Computed values

r²SCAN+rVV10 gives a ferroelectric Pca2_1 HfO2(001) film sandwiched between W(110) electrodes under short-circuit conditions (8 cation planes thick, bcc W strained to fit the film, abrupt single-domain model, polarization counted from cubic fluorite, with 1/2 O added for each outermost cation at its top interface, at the top electrode) (remark: this method missed its lab check; includes any change in the interface's bonding) an n-type SBH difference between polarization states (away from minus toward the electrode) of -0.12 eV and an effective electrode screening length (λ_eff) of -0.009 Å.

r²SCAN molecular dynamics gives one impact of a neutral 25 eV Ar atom on AlN(0001) with every top Al capped, three quarters by NH2 and one quarter by NH3 (incident along the normal, on a line that passes 0.88 Å from H 0.5 Å above the top and 0.77 Å from H 0.3 Å above the top, slab at 0 K, depths below the host's highest atom, negative above it) (remark: the total energy wasn't well conserved; one trajectory, not a mean) a net potential-energy increase ΔEp after 110.2 fs of 12.52 eV, a net potential-energy increase ΔEp after 138.3 fs of 8.51 eV, a net potential-energy increase ΔEp after 159.3 fs of 9.40 eV, a net potential-energy increase ΔEp after 177.6 fs of 11.24 eV, a net potential-energy increase ΔEp after 195.2 fs of 9.72 eV and a net potential-energy increase ΔEp after 235.8 fs of 7.74 eV.

HSE06 gives the F–Hf complex (FO–HfAl) in theta-Al2O3 (charge -1, spin 1/2, on the O site with 3 Al at a mean 1.83 Å and the Al site with 6 O at a mean 1.93 Å, about C1 symmetry, nucleus: Al with 5 O at 1.85 to 2.03 Å, 2.86 Å from the atom with the most spin) (remark: the isotropic part lacks core polarization) a smallest-magnitude principal component of A(²⁷Al) of 242 MHz, a principal ²⁷Al hyperfine coupling of second-largest magnitude of 242 MHz and an aluminum-27 A-tensor principal value with the largest magnitude of 285 MHz.

DD-PBE0 on HSE06 geometries gives Tc on Ga's site in zinc-blende GaP (F-43m) (charge -1, spin 1/2, about C3v symmetry, nucleus: P with 1 Tc at 2.33 Å and 3 Ga at 2.34 Å, 2.33 Å from the atom with the most spin) a N↑ − N↓ in the atom's Voronoi cell of 0.075 electrons.

HSE06 on r²SCAN geometries gives an H atom (neighbours Zn at 1.75 Å (which has 2 O), In at 1.90 Å (3 O); nearest O at 2.53 and 2.93 Å) at an O vacancy holding one H (charge 0; as H on metal; the missing O was bonded to 2 In, 1 Ga and 1 Zn; nearest metals Zn at 1.7 Å, Ga at 1.9 Å, In at 2.3 Å, In at 2.6 Å and In at 3.9 Å) in a-InGaZnO4 at a low density of 5.24 g/cm³ (remark: not checked against measurements; a learned potential made the glass; this form is never the stable one in HSE06) a ¹H a_iso of 113 MHz, a principal ¹H hyperfine coupling constant of least magnitude of 106 MHz, a ¹H A-tensor principal value (middle by absolute value) of 106 MHz and an A_max(¹H) (hyperfine principal value of largest magnitude) of 127 MHz.

LDA predicts that a bilayer of α-In2Se3-type Al2Se3 (fourfold side down) in AbBcA CaAbC stacking (sites lettered from the bottom, anions in capitals) (remark: not checked against measurements; rough, as the gap is nearly or fully closed) has a VBM energy with the top-side vacuum level set to zero of -6.629 eV and an E_CBM − E_vac (top side) of -6.584 eV.

r²SCAN on r²SCAN+rVV10 geometries gives an Al atom (in CH3AlCl; bonded to C and Cl, and to 2 O of the surface) of reacted AlMe2Cl (split into CH3AlCl (on O) and C2H6 (with CH3 from the slab, with no bond to the surface)) on (101)-oriented α-cristobalite SiO2 with 4.9 × 10¹⁴ surface OCH3 groups/cm² (coverage 0.61 per nm²) (remark: other products may be lower) a net Bader charge of the aluminum atom in the ground state of 2.40 e, a Q_Bader of Al (final state, incl. core-hole charge) of 2.66 e and a ΔN_Bader of the adsorbate (core-hole state minus ground state, overestimates charge transfer) of 0.22.

r²SCAN+rVV10 predicts that the reaction Si-C + H2S → Si-SH + H-C of one molecule with one Si-C bond in hydrogenated amorphous silicon carbide (SiC:H) with 42% H (modelled as Si40C44H60) (at one 1.9 Å bond picked as typical, with the attacked Si bonded to 4 C, and the leaving C to 2 H and 2 Si at angles of 106°, 108° and 109° to the bond) (remark: barely checked against measurements; the glass is a bond-switching model; other bonds change too; probably about 0.2 eV too low, to judge by coupled cluster on molecules; the highest of 2 saddles) has a TS energy (relative to the isolated molecule and bare glass) of 3.53 eV and an energy barrier relative to the most stable pre-reaction complex at the bond of 3.06 eV.

ωB97M-V/C-PCM//B3LYP-D4 with no outer waters and a literature proton hydration energy predicts that the aqueous half-reaction [Cu(HO2)(H2O)5]²⁺ + e⁻ ⇌ [Cu(HO2)(H2O)4]⁺ + H2O (ligand, in any protonation state: peroxide) (remark: the same calculation in ωB97M-V/SMD missed its lab check; a ligand is largely a radical, so the oxidation state is only formal) has a standard half-cell reduction potential versus SHE of 1.69 V.

RPBE//r²SCAN+rVV10 gives the reaction GeCl4(g) + H* → GeCl3* + HCl(g) (exchange with a surface group; the two bonds swap partners) at a surface Ge atom on H/Ge(001)-(2×1) (2.56 nm² cell) (remark: not checked against measurements) a reaction energy from separated reactants to separated products of 0.01 eV.

optB88-vdW//rev-vdW-DF2 gives the reaction Rh(CH2CHCHCH2)(Cp)* → Rh(cyclo[CCHCHCHCH])(CH2CHCHCH2)* + H* on Rh(211) precovered with 1.7 (Cp) per nm² (1.78 nm² cell) (remark: the same calculation in rev-vdW-DF2 missed its lab check on clean surfaces' barriers; the layer rearranges into a higher form than its reference, and a lower one may exist; the search may have missed a lower arrangement of the layer) a reaction barrier measured from the adsorbed reactant of 0.61 eV, an apparent activation barrier, referenced to the gas-phase reactant of -2.11 eV and a change in apparent activation energy relative to the clean surface, both measured from the gas phase of 1.07 eV.

LAK on r²SCAN geometries gives an O atom (bonded to 1 In and 2 Ga; 2.60 Å from the defect) at an O vacancy with one H 2.9 Å away (charge -1; as H on metal; the missing O was bonded to 2 Ga and 1 Zn; the metals nearest to the vacant site are In at 2.1 Å, In at 2.1 Å, Zn at 2.2 Å, Zn at 3.3 Å and Ga at 3.4 Å) in amorphous In-Ga-Zn oxide (In:Ga:Zn = 2:1:2) (remark: such values missed their lab check; a learned potential made the glass; it may ionize in a larger cell; metals trap two of the electrons, and in HSE06 such forms are almost never as stable as charge +1; includes a lasting rearrangement of the glass) a ¹⁷O quadrupolar coupling constant C_Q of 4.55 MHz.

LAK on r²SCAN geometries predicts that an O atom (bonded to 4 Zn; 2.97 Å from the defect) (the higher in coupling of 2 such) at an O vacancy holding one H (charge +1; as H on metal; the missing O was bonded to 4 Zn; nearest metals Zn at 1.9 Å, Zn at 2.0 Å, Zn at 2.0 Å, Zn at 2.6 Å and In at 3.0 Å) in amorphous ternary oxide containing indium and zinc in a mole ratio of 1 to 5 (remark: such values missed their lab check; a learned potential made the glass) has a ¹⁷O quadrupolar coupling constant C_Q of 1.25 MHz.

optB86b-vdW predicts that a bilayer of HfSSe (Se-Hf-S from the bottom) on HfSSe (S-Hf-Se from the bottom) midway between AbC AcB and AbC BaC stacking (sites lettered from the bottom, anions in capitals) (remark: not checked against measurements; sensitive to the choice of valence shells) has an E_tot − E_tot(AbC AcB stacking) of 13.35 meV per unit cell and a distance from the top atomic plane of the lower layer to the bottom atomic plane of the upper layer of 3.212 Å.

binary-encounter-Bethe (BEB) theory on G0W0 levels//ωB97X-D3(BJ) predicts that gaseous Sn(NEtMe)4 (name: tetrakis(ethylmethylamido)tin) (remark: not checked against measurements) has an electron-impact total ionization cross section (TICS) at 50 eV of 48.7 Å², an electron-impact total ionization cross section (TICS) at 70 eV of 51.1 Å², an electron-impact total ionization cross section (TICS) at 100 eV of 49.4 Å², an electron-impact total ionization cross section (TICS) at 200 eV of 38.7 Å², an electron-impact total ionization cross section (TICS) at 500 eV of 22.5 Å² and an electron-impact total ionization cross section (TICS) at 1000 eV of 13.6 Å².

r²SCAN-D4/SMD//B3LYP-D4 with no outer waters predicts that aqueous complex formation ([Cr(C2H4NO2)(H2O)4]^2+ + C2H4NO2^- = [Cr(C2H4NO2)2(H2O)2]^+ + 2 H2O) (ligand, in any protonation state: glycinate) (remark: the same calculation in ωB97M-V/SMD missed its lab check; the method's mean absolute error on like measurements is 10.1 log units) has a common logarithm of the equilibrium binding constant at 25 °C of 19.7.

r²SCAN+rVV10 predicts that a C atom (bonded to H, 2 C and Ru; C-C 1.50 Å, C-Ru 2.16 Å) of intact adsorbed RuCp2 on clean Ir(111) surface (coverage 0.98 per nm²) (remark: partly dissociated, with a bond stretched by over 18%; at best metastable, as a reacted form is lower) has a C-H bond distance of 1.10 Å and a height along the surface normal, measured from the adsorbate-free slab's topmost heavy atom of 2.7 Å.

r²SCAN+rVV10 predicts that Zn:Hf0.5Zr0.5O2 in the antipolar Pbca phase, 3.12 cation% Zn, with compensating V_O on 1.56% of O sites (clamped to the polar phase's (111) plane at +2% biaxial strain, in its own lowest orientation, one quasi-random Zr16Hf15ZnO63 cell) has an effective coordination number of Zn of 5.8, an average bond length of Zn of 2.163 Å, an effective coordination number of Hf of 6.7, an average bond length of Hf of 2.142 Å, an effective coordination number of Zr of 6.7 and an average bond length of Zr of 2.163 Å.

r2SCAN gives the As–H complex (As_{Si}–H_{i}) in 4H-SiC (#186) (on the hexagonal site of Si, net spin 0 μB at charge +2 and 1 μB at charge +1, in a metastable form at charge +1) (remark: a lower electronic state was found; one charge is never the lowest (negative U); the pair isn't bound at some charges; such values missed their lab check) an energy released on relaxing charge state +2 from the equilibrium geometry of charge state +1 to its own of 2.37 eV.

binary-encounter-Bethe (BEB) theory on G0W0 levels//ωB97X-D3(BJ) predicts that gaseous SiCl3Br (name: bromotrichlorosilane) (remark: not checked against measurements) has a rate coefficient for ionization by electron impact (Maxwell–Boltzmann distribution, k_BT_e = 2 eV) of 2.6e-16 m³/s, a rate coefficient for ionization by electron impact (Maxwell–Boltzmann distribution, k_BT_e = 3 eV) of 2.7e-15 m³/s, a rate coefficient for ionization by electron impact (Maxwell–Boltzmann distribution, k_BT_e = 5 eV) of 2.1e-14 m³/s and a rate coefficient for ionization by electron impact (Maxwell–Boltzmann distribution, k_BT_e = 10 eV) of 1.1e-13 m³/s.

r2SCAN predicts that an O atom (bonded to 2 In and 1 Ga; 3.01 Å from the defect) at an O vacancy with one H 3.5 Å away (charge -1; as H on metal; the missing O was bonded to 1 Ga and 3 Zn; the metals nearest to the vacant site are Zn at 1.5 Å, Ga at 1.7 Å, Zn at 2.0 Å, In at 3.3 Å and Ga at 3.5 Å) in amorphous mixed oxide of indium, gallium and zinc in the atomic proportions 3:2:1 (remark: such values missed their lab check; a learned potential made the glass; metals trap two of the electrons, and in HSE06 such forms are almost never as stable as charge +1) has a ¹⁷O quadrupolar coupling constant C_Q of 5.19 MHz and an EFG asymmetry parameter η of 0.18.

RPBE predicts that diffusion of the pair of substitutional Mo and a vacancy on Si sites along the (131) twin boundary in C54 TiSi2 (with a the shortest axis and c the longest) (remark: not checked against measurements) has a segregation energy relative to the same defect in bulk TiSi2 (negative = favourable) of -1.68 eV.

HISS predicts that a Si vacancy with added H near the interface of SiO2 on Si0.75Ge0.25(001) strained to Si (0.9 Å into the Si0.75Ge0.25 from interface 1) (remark: one site in one model; the defect moves or rebonds away from this site; includes a wider rearrangement of the stack; the passivant doesn't stay bonded at the defect; not checked against measurements) has an Eb(H) at constant q = 0 (vs. free H atom, Eb > 0 means bound) of 3.27 eV, an Eb(H) at constant q = -1 (vs. free H atom, Eb > 0 means bound) of 3.12 eV, a binding energy of H in the p-type limit (EF at the Si0.75Ge0.25 VBM, free-atom reference, positive if bound) of 3.31 eV, a H binding energy relative to the gas-phase atom (positive when bound, EF midway between the VBM and CBM of Si0.75Ge0.25) of 3.27 eV and a hydrogen binding energy referenced to the isolated atom in the n-type limit (Fermi energy at the CBM of Si0.75Ge0.25, positive if favorable) of 3.12 eV.

PBEsol at r²SCAN's lattice predicts that the La–N complex (LaHf–NO) in HfO2 (#29) (charge +1, at a 3-fold site of O, C1 symmetry) has a bond length r(N–O) in the defect centre of 1.388 Å.